DFT results

Crystal & Space group & System & Theory & Result & measured \\
\hline
orthorhombic FeCoP2 (iron cobalt phosphide) & No. 26 & - & r²SCAN & mass per unit volume 6.51 g/cm^3; cohesive energy 4.50 eV/atom & - \\
tetragonal FHfN & No. 129 & - & r²SCAN & mass per unit volume 8.88 g/cm^3; energy relative to competing phases 60 meV per atom & - \\
elpasolite Cs2F6NaY & - & - & r²SCAN+rVV10 & mass per unit volume 4.55 g/cm^3; energy relative to competing phases -36 meV per atom & - \\
monoclinic RbNi2P2 (rubidium nickel phosphide) & No. 15 & - & r²SCAN+rVV10 & mass per unit volume 4.52 g/cm^3; energy relative to competing phases -37 meV per atom; cohesive energy 4.12 eV/atom; density of states at the Fermi level 0.37 per eV per atom & - \\
trigonal As2Ba3S8 & No. 164 & - & r²SCAN+rVV10 & mass per unit volume 3.95 g/cm^3; energy relative to competing phases 16 meV per atom; cohesive energy 4.19 eV/atom & - \\
orthorhombic TiMnSi (titanium manganese silicide) & No. 62 & - & r²SCAN & mass per unit volume 5.12 g/cm^3; energy relative to competing phases 13 meV per atom; cohesive energy 4.85 eV/atom; density of states at the Fermi level 0.21 per eV per atom & - \\
BaCu2Ge2 & C2/m & - & r²SCAN & mass per unit volume 6.27 g/cm^3; energy relative to competing phases 42 meV per atom; cohesive energy 3.85 eV/atom; density of states at the Fermi level 0.38 per eV per atom & - \\
tetragonal EuIr3P (europium iridium phosphide) & No. 129 & - & r²SCAN & mass per unit volume 14.84 g/cm^3; energy relative to competing phases 49 meV per atom; cohesive energy 6.07 eV/atom; density of states at the Fermi level 0.79 per eV per atom & - \\
trigonal Na2VO2 (sodium vanadium oxide) & No. 164 & - & r²SCAN & mass per unit volume 3.10 g/cm^3; energy relative to competing phases 76 meV per atom; cohesive energy 4.35 eV/atom; density of states at the Fermi level 0.32 per eV per atom & - \\
tetragonal LaRhAl4Si2 (lanthanum rhodium aluminum silicide) & No. 123 & - & r²SCAN & mass per unit volume 4.64 g/cm^3; cohesive energy 4.82 eV/atom; density of states at the Fermi level 0.30 per eV per atom & - \\
SrCoRhSi2 & P4/nmm & no spin & r²SCAN & mass per unit volume 5.85 g/cm^3; cohesive energy 4.96 eV/atom; density of states at the Fermi level 0.43 per eV per atom & - \\
rhombohedral Sr3Er4O9 (strontium erbium oxide) & No. 146 & - & r²SCAN & mass per unit volume 7.13 g/cm^3; energy relative to competing phases 57 meV per atom & - \\
rhombohedral K2CaY2Se5 (potassium calcium yttrium selenide) & No. 160 & - & r²SCAN+rVV10 & mass per unit volume 4.06 g/cm^3; energy relative to competing phases 45 meV per atom; cohesive energy 4.70 eV/atom & - \\
hexagonal KGdPt6B2 (potassium gadolinium platinum boride) & No. 191 & - & r²SCAN & mass per unit volume 11.61 g/cm^3; energy relative to competing phases 142 meV per atom; cohesive energy 5.67 eV/atom; density of states at the Fermi level 0.30 per eV per atom & - \\
beta-MnS & No. 216 & - & r²SCAN+rVV10 & mass per unit volume 3.45 g/cm^3; energy relative to competing phases -66 meV per atom; cohesive energy 4.37 eV/atom & density = 3.3 g/cm³ (β); MnS (Fm-3m): cohesive energy = 773.7 kJ/mol (298 K) \\
Li2GeF6 & P42/mnm & - & r²SCAN & mass per unit volume 3.66 g/cm^3; energy relative to competing phases -72 meV per atom; cohesive energy 4.34 eV/atom & - \\
monoclinic VCl4 (vanadium chloride) & No. 10 & - & r²SCAN+rVV10 & mass per unit volume 2.77 g/cm^3; energy relative to competing phases -16 meV per atom; cohesive energy 3.50 eV/atom & - \\
tetragonal Gd-Ag-Al compound GdAgAl3 & No. 107 & - & r²SCAN & mass per unit volume 5.81 g/cm^3; energy relative to competing phases -1 meV per atom; cohesive energy 3.93 eV/atom; density of states at the Fermi level 0.25 per eV per atom & - \\
monoclinic B4Be4Si & No. 9 & - & GGA-PBE & mass per unit volume 2.47 g/cm^3; energy relative to competing phases 57 meV per atom; cohesive energy 4.92 eV/atom & - \\
tetragonal At4ClCs5 & No. 123 & - & r²SCAN+rVV10 & mass per unit volume 5.47 g/cm^3; energy relative to competing phases 21 meV per atom & - \\
Cs2CuVS4 & C2/c & - & r²SCAN+rVV10 & mass per unit volume 3.78 g/cm^3; cohesive energy 4.12 eV/atom & - \\
rock salt LaSb & No. 225 & - & GGA-PBE & mass per unit volume 6.16 g/cm^3; energy relative to competing phases -217 meV per atom; cohesive energy 4.74 eV/atom; density of states at the Fermi level 0.117 per eV per atom & cohesive energy = 913 kJ/mol (heats of formation) \\
rhombohedral AlCrO3 (aluminum chromium oxide) & No. 161 & - & r²SCAN+U & mass per unit volume 4.61 g/cm^3; energy relative to competing phases 17 meV per atom & - \\
cubic TiS2 (titanium sulfide) & No. 205 & - & GGA-PBE & mass per unit volume 3.43 g/cm^3; energy relative to competing phases 321 meV per atom; cohesive energy 4.78 eV/atom; density of states at the Fermi level 0.32 per eV per atom & TiS2 (C6, P-3m1): density = 3.27 g/cm³; TiS2 (P-3m1): cohesive energy = 4.94 eV per atom (heats of formation) \\
monoclinic Cu2HfTe3 (copper hafnium telluride) & No. 12 & - & r²SCAN & mass per unit volume 7.59 g/cm^3; energy relative to competing phases -31 meV per atom; cohesive energy 4.05 eV/atom & - \\
orthorhombic BeMnF4 (beryllium manganese fluoride) & No. 63 & - & r²SCAN+U & mass per unit volume 3.62 g/cm^3; energy relative to competing phases 30 meV per atom & - \\
orthorhombic CsFeS2 (cesium iron sulfide) & No. 71 & - & r²SCAN+rVV10 & mass per unit volume 3.71 g/cm^3; energy relative to competing phases -68 meV per atom; cohesive energy 4.06 eV/atom & density = 3.64 g/cm³ (X-ray density, X-ray diffraction) \\
LiErS2 & P63mc & - & rev-vdW-DF2 & mass per unit volume 5.01 g/cm^3; energy relative to competing phases 23 meV per atom & - \\
triclinic BrFeI5Th & No. 1 & - & r²SCAN+U+rVV10 & mass per unit volume 4.95 g/cm^3; energy relative to competing phases 60 meV per atom & - \\
rhombohedral KFe2Cr2Se5 (potassium iron chromium selenide) & No. 160 & - & r²SCAN & mass per unit volume 5.35 g/cm^3; energy relative to competing phases 134 meV per atom; cohesive energy 3.66 eV/atom; density of states at the Fermi level 0.34 per eV per atom & - \\
tetragonal BLuN2 & No. 122 & - & r²SCAN+rVV10 & mass per unit volume 9.63 g/cm^3; energy relative to competing phases 514 meV per atom; cohesive energy 6.39 eV/atom & - \\
trigonal CaThI6 (calcium thorium iodide) & No. 163 & - & r²SCAN+rVV10 & mass per unit volume 4.96 g/cm^3; energy relative to competing phases 44 meV per atom; cohesive energy 3.68 eV/atom & - \\